Compound & Symmetry & Functional & Remark & Formation enthalpy [eV per atom] & observed \\
\hline
VCrIr$_3$Ni$_3$ & P$\bar{6}$m2 & optB88-vdW & doubtful: it includes the strain energy of another functional's geometry & -0.24 & - \\
Ba2Sn3O8 & C2/m & HSE & - & -2.11 & - \\
Na$_2$RuBr$_6$ & R$\bar{3}$ & HSE & doubtful: it includes the strain energy of another functional's geometry & -1.01 & - \\
Au$_4$Ca$_4$Bi$_3$Sb & P$\bar{4}$3m & PET-MAD-S 1.6 (machine-learned potential) & - & -0.83 & - \\
RbBaSb & P63/mmc & AM05 & - & -0.88 & - \\
Ti4C2SbTe & P-6m2 & GGA-PBEsol & - & -0.81 & - \\
MgHgZnS$_3$ & Cm & PET-OMAD-S (machine-learned potential) & - & -0.80 & - \\
HfTiMnAu & P4mm & r²SCAN & - & -0.29 & - \\
Cu$_3$In$_2$ScO$_6$ & C2/m & HSE & doubtful: it includes the strain energy of another functional's geometry & -1.64 & - \\
Cs2SiH6 & Fm-3m & LDA & - & -0.36 & - \\
ordered Sr$_{0.5}$Ca$_{0.5}$RuSi$_{0.75}$Ge$_{0.25}$ & I4mm & GGA-PBEsol & - & -0.60 & - \\
Sr$_2$CN$_2$F$_2$ & P$\bar{3}$m1 & LDA & doubtful: it includes the strain energy of another functional's geometry & -2.38 & - \\
cobalt diboride (CoB$_2$) & Pmmn & LDA & doubtful: it includes the strain energy of another functional's geometry & -0.18 & - \\
RbCa$_2$O$_6$I & R$\bar{3}$ & r²SCAN & - & -1.90 & - \\
K$_3$PSe$_3$S & Cm & mBEEF & - & -1.02 & - \\
cesium telluride (Cs$_2$Te) & Fm$\bar{3}$m & r²SCAN & - & -1.24 & Cs2Te (Pnma): formation enthalpy = -361.42 kJ/mol (solution calorimetry) \\